DFT results

first transition state in the aqueous cleavage of the Ta-O bond of TaO(OH)2-OTaO(OH)2 (a cluster model of Ta2O5) by two HF, 3 further explicit waters, etchant at 1 mol/L, its parts already together, a path on which the metal first binds the new group; at this point: Ta-F forms and H transfer | ωB97M-V/SMD//B3LYP-D4 | Wiberg bond index (WBI) for the Ta-O bond to the departing group 0.74